* α-cristobalite SiO2(101) with 4.9 single silanols per nm², band of the bend of OH bonded to Hf and Si (the lower in wavenumber of 2 such; one mode per cell) at the reacting site before the step Hf-O-H* + SiH(NMe2)3 → Hf-O-SiH(NMe2)2* + HNMe2 (earlier: HfCl4 binds at O-H and loses Cl as HCl, then H2O replaces the grafted group's Cl with OH, releasing HCl (three times)), 1.6 nm² cell: r²SCAN+rVV10 (remark: not checked against measurements; less sure, as it couples to atoms that were held) infrared intensity (per cell, field normal to the surface) 16 km/mol